Computed values

We ran transition-state theory on PBEsol with r2SCAN+rVV10's prefactor on the isolated Sb adatom on Ag(111) at an A step (square microfacet) (remark: the same calculation in r2SCAN+rVV10 missed its lab check on barriers; only a scale, as the barrier is under 3 kT) and found that its rate per path of hopping on the terrace (100 °C) is 1.5e+11 s⁻¹, its rate per path of hopping on the terrace (250 °C) is 3e+11 s⁻¹ and its rate per path of hopping on the terrace (400 °C) is 4.5e+11 s⁻¹.
When Al adatom at a close-packed Au(100) step is calculated with transition-state theory on r2SCAN+rVV10 (remark: this method missed its lab check on barriers), the rate per path of hopping on the terrace (25 °C) is 0.00020 s⁻¹, the rate per path of hopping on the terrace (100 °C) is 0.43 s⁻¹, the rate per path of hopping on the terrace (250 °C) is 2700 s⁻¹ and the rate per path of hopping on the terrace (400 °C) is 350000 s⁻¹.
We ran transition-state theory on r2SCAN+rVV10 on isolated Pt(ads) at step B (triangular microfacet) of Zn(0001) (remark: this method missed its lab check on barriers; the prefactor is assumed, and may be tenfold off; only a scale, as the barrier is under 3 kT) and found that its rate per path of hopping on the terrace (25 °C) is 3.1e+12 s⁻¹, its rate per path of hopping on the terrace (100 °C) is 4.4e+12 s⁻¹, its rate per path of hopping on the terrace (250 °C) is 7.3e+12 s⁻¹ and its rate per path of hopping on the terrace (400 °C) is 1e+13 s⁻¹.
We ran transition-state theory on RPBE with PBEsol's prefactor on the isolated Sn adatom on Rh(111) at an A step (square microfacet) (remark: the same calculation in r2SCAN+rVV10 missed its lab check on barriers) and found that its rate per path of hopping on the terrace (25 °C) is 1.8e+10 s⁻¹ and its rate per path of hopping on the terrace (100 °C) is 4.5e+10 s⁻¹.
When the isolated Co adatom on Ru(0001) at an A step (square microfacet) is calculated with transition-state theory on PBEsol (remark: the same calculation in r2SCAN+rVV10 missed its lab check on barriers), the rate per path of hopping on the terrace (25 °C) is 2.6e+06 s⁻¹, the rate per path of hopping on the terrace (100 °C) is 4.5e+07 s⁻¹, the rate per path of hopping on the terrace (250 °C) is 1.1e+09 s⁻¹ and the rate per path of hopping on the terrace (400 °C) is 6.7e+09 s⁻¹.
We ran transition-state theory on RPBE with r2SCAN+rVV10's prefactor on the isolated Cu adatom on Os(0001) at an A step (square microfacet) (remark: the same calculation in r2SCAN+rVV10 missed its lab check on barriers; only a scale, as the barrier is under 3 kT) and found that its rate per path of hopping on the terrace (250 °C) is 1.3e+11 s⁻¹ and its rate per path of hopping on the terrace (400 °C) is 2.5e+11 s⁻¹.
When a single Ti adatom at an A step (with a square microfacet) of Al(111) is calculated with transition-state theory on RPBE with r2SCAN+rVV10's prefactor (remark: the same calculation in r2SCAN+rVV10 missed its lab check on barriers; the adatom is metastable, as it's lower once it enters or rearranges the surface), the rate per path of hopping on the terrace (25 °C) is 1.6e+10 s⁻¹ and the rate per path of hopping on the terrace (100 °C) is 4.7e+10 s⁻¹.
We ran transition-state theory on r2SCAN+rVV10 with PBEsol's prefactor on isolated Cr(ads) at step B (triangular microfacet) of Pd(111) (remark: this method missed its lab check on barriers; the adatom is metastable, as it's lower once it enters or rearranges the surface; the slab's magnetism may be an artefact; only a scale, as the barrier is under 3 kT) and found that its rate per path of hopping on the terrace (25 °C) is 2.2e+11 s⁻¹, its rate per path of hopping on the terrace (100 °C) is 3.5e+11 s⁻¹, its rate per path of hopping on the terrace (250 °C) is 6e+11 s⁻¹ and its rate per path of hopping on the terrace (400 °C) is 8e+11 s⁻¹.
We ran transition-state theory on RPBE with PBEsol's prefactor on a single Nb adatom at an A step (with a square microfacet) of Pt(111) (remark: the same calculation in r2SCAN+rVV10 missed its lab check on barriers; the adatom is metastable, as it's lower once it enters or rearranges the surface; only a scale, as the barrier is under 3 kT) and found that its rate per path of hopping on the terrace (250 °C) is 2.9e+11 s⁻¹ and its rate per path of hopping on the terrace (400 °C) is 5.2e+11 s⁻¹.
We ran transition-state theory on r2SCAN+rVV10 with RPBE's prefactor on Al adatom at a close-packed Ni(100) step (remark: this method missed its lab check on barriers) and found that its rate per path of hopping on the terrace (25 °C) is 11 s⁻¹, its rate per path of hopping on the terrace (100 °C) is 2600 s⁻¹, its rate per path of hopping on the terrace (250 °C) is 1.3e+06 s⁻¹ and its rate per path of hopping on the terrace (400 °C) is 4.2e+07 s⁻¹.
We ran transition-state theory on RPBE with r2SCAN+rVV10's prefactor on isolated Ta(ads) at step B (triangular microfacet) of Ir(111) (remark: the same calculation in r2SCAN+rVV10 missed its lab check on barriers) and found that its rate per path of hopping on the terrace (25 °C) is 2100 s⁻¹, its rate per path of hopping on the terrace (100 °C) is 140000 s⁻¹, its rate per path of hopping on the terrace (250 °C) is 1.7e+07 s⁻¹ and its rate per path of hopping on the terrace (400 °C) is 2.4e+08 s⁻¹.
We ran transition-state theory on RPBE with r2SCAN+rVV10's prefactor on isolated Sn(ads) at step B (triangular microfacet) of Cu(111) (remark: the same calculation in r2SCAN+rVV10 missed its lab check on barriers; only a scale, as the barrier is under 3 kT) and found that its rate per path of hopping on the terrace (25 °C) is 2.7e+11 s⁻¹, its rate per path of hopping on the terrace (100 °C) is 3.6e+11 s⁻¹, its rate per path of hopping on the terrace (250 °C) is 5e+11 s⁻¹ and its rate per path of hopping on the terrace (400 °C) is 6e+11 s⁻¹.
We ran transition-state theory on PBEsol on the isolated Au adatom on Zr(0001) at an A step (square microfacet) (remark: the same calculation in r2SCAN+rVV10 missed its lab check on barriers) and found that its rate per path of hopping on the terrace (25 °C) is 2.6e+09 s⁻¹, its rate per path of hopping on the terrace (100 °C) is 9.2e+09 s⁻¹ and its rate per path of hopping on the terrace (250 °C) is 3.9e+10 s⁻¹.
When isolated Mg(ads) at step B (triangular microfacet) of Ti(0001) is calculated with transition-state theory on RPBE with PBEsol's prefactor (remark: the same calculation in r2SCAN+rVV10 missed its lab check on barriers; only a scale, as the barrier is under 3 kT), the rate per path of hopping on the terrace (100 °C) is 2.5e+11 s⁻¹, the rate per path of hopping on the terrace (250 °C) is 4.9e+11 s⁻¹ and the rate per path of hopping on the terrace (400 °C) is 7.2e+11 s⁻¹.
When isolated Cu(ads) at step B (triangular microfacet) of Re(0001) is calculated with transition-state theory on RPBE with r2SCAN+rVV10's prefactor (remark: the same calculation in r2SCAN+rVV10 missed its lab check on barriers), the rate per path of hopping on the terrace (25 °C) is 1.1e+10 s⁻¹, the rate per path of hopping on the terrace (100 °C) is 3.1e+10 s⁻¹ and the rate per path of hopping on the terrace (250 °C) is 1.1e+11 s⁻¹.
We ran transition-state theory on RPBE on a single In adatom at a close-packed step of fcc Co(100) (remark: the same calculation in r2SCAN+rVV10 missed its lab check on barriers) and found that its rate per path of hopping on the terrace (25 °C) is 8.4e+08 s⁻¹, its rate per path of hopping on the terrace (100 °C) is 4e+09 s⁻¹, its rate per path of hopping on the terrace (250 °C) is 2.3e+10 s⁻¹ and its rate per path of hopping on the terrace (400 °C) is 6.2e+10 s⁻¹.